Crystal & System & Method & Remark & O K-edge XANES onset energy at σ = 0.25 Mb [eV] & O K-edge XAS centroid (528–548 eV) [eV] & Oxygen K-edge absorption peak energy (1st of 2 peaks) [eV] & hν at the 2nd of 2 O K-edge absorption maxima [eV] \\
\hline
amorphous InGaZnO4 with a low mass density of 5.24 g cm⁻³ & O atom (of a hydroxyl; neighbours In at 2.14 Å (which has 5 O), In at 2.16 Å (5 O), Zn at 2.26 Å (5 O); H at 0.984 Å; 0.98 Å from the defect) at interstitial H (charge +1; as a hydroxyl; nearest metals In at 2.6 Å, Zn at 2.6 Å, Ga at 2.7 Å, In at 2.8 Å and Zn at 2.8 Å), spectral broadening 1 eV, measured ZnO peak used as the energy calibration standard & r²SCAN with half a core hole & such values missed their lab check; a learned potential made the glass & 533.52 & 539.90 & 535.2 & 540.0 \\